Formula; Case; Functional; Remark; Dopant-induced shift of the lowest split conduction-band-edge level in the minority spin channel [eV]; Weight of the conduction band minimum (CBM) state in its lowest split level, minority spin [%]; Doping-induced energy shift of the second-lowest CBM sublevel, minority spin [eV]; Spectral weight of the second-lowest-energy component of the split conduction band minimum in the minority-spin channel [%]; Energy shift with doping of the third-lowest level split from the conduction band edge (minority spin) [eV]; Minority-spin spectral weight of the third-lowest level of the split bottom of the conduction band [%]
C-doped AlN (P63mc, 6.25% of Al sites substituted, 3.0×10²¹ cm⁻³); neutral dopants in periodic images, cell of undoped host at r2SCAN, Cs, no SOC; TASK on r2SCAN geometries; not checked against measurements; -0.323; 53; -0.027; 20; 0.838; 11